Sc₂PdSi₂ (P4/mbm, No. 127) | PET-OMAD-S (machine-learned potential) (remark: without LO-TO splitting) | ω_max(Γ): 407 cm⁻¹
YScInAl (F-43m) | PBEsol (remark: without LO-TO splitting) | ω_max(Γ): 234 cm⁻¹
Pd₃Zn₂Al₂ (R-3m, No. 166) | MACE-MPA-0 (machine-learned potential) (remark: without LO-TO splitting) | ω_max(Γ): 285 cm⁻¹
Ti₂PtSi₂ (P4/mbm, No. 127) | PBEsol (remark: without LO-TO splitting) | ω_max(Γ): 491 cm⁻¹